Computed values

Within DFT (r2SCAN), eta-carbide W4Co2C is found to have a compression modulus of 325 GPa.